Calculated properties

At the r2SCAN+rVV10 level, Zn₂NiCuSr [Cmcm] shows a calculated bandgap of 0.0 eV. At the HSE12 level, Zn₂Mg₂S₃Se [P3m1] (on the lattice of Cd2Zn2S3Se) shows a calculated direct band gap of 3.311 eV.